Calculated properties

When the (010) surface of SrMgZn2F8 [Cmmm] (7.0 Å film) is calculated with DFT (r2SCAN), the electron affinity is 2.76 eV.
We ran SCAN+rVV10 on the neutral Mn vacancy in rhombohedral AlFeMnMoV [R3m, rhombohedral] (35 atoms per supercell) and found that its density of states within about 0.4 eV of the Fermi level is 0.627 states/eV per atom.
We ran r²SCAN+SOC on hexagonal Hf4GeC2P [P-6m2, hexagonal] and found that its density of states within about 0.4 eV of the Fermi level is 0.299 states/eV per atom.
We ran hybrid DFT (HSE06) on monoclinic Cd4SiSe6 [Cc, monoclinic] and found that its theoretical widest gap near the Fermi level is 1.797 eV and its theoretical gap between filled and empty levels is 1.797 eV. In the lab, it shows a band gap of 1.74 eV (single crystal, direct, photocurrent quantum yield spectra).
When orthorhombic Cu3InO2 [Cmce, orthorhombic] is calculated with DFT (r2SCAN), the volume is 15.9 Å³/atom.
We ran DFT (PBEsol) on tetragonal NiFeMn2 [I-4m2, tetragonal] (remark: doubtful) and found that its lattice constant a is 3.499 Å, its lattice constant c is 7.001 Å, its density is 8.697 g/cm³, its mean distance to the nearest neighbour is 2.474 Å and its shortest distance between two atoms is 2.474 Å.
When a (110) slab of tetragonal rutile vanadium dioxide (9.6 Å thin film) is calculated with vdW-DF2, the net moment is 0.33 μB/atom.
When rhombohedral Al8Zr3Y [R3m, rhombohedral] is calculated with vdW-DF3-opt2, the density of states within about 0.4 eV of the Fermi level is 0.410 states/eV per atom.
When tetragonal AgNa2PO4 [I-42m, tetragonal] is calculated with DFT (PBEsol) (remark: without LO-TO splitting), the top optical phonon is 967 cm-1.
When monoclinic Al6GaAg2 [C2/m, monoclinic] is calculated with r²SCAN-L (remark: doubtful: it includes the strain energy of another functional's geometry), the energy of formation is 0.08 eV/atom.
We ran HSE06+D3(BJ) on a neutral Ta vacancy in TaMoS4 [P1] (36-atom cell, from the pure elements) (remark: doubtful: it includes the strain energy of another functional's geometry) and found that its defect formation energy is 8.24 eV.
When Ge substituting for C in Ti4InSiC2 [P-6m2] (1 in 8) is calculated with SCAN+rVV10 (remark: doubtful: it includes the strain energy of another functional's geometry), the substitution energy is 3.71 eV.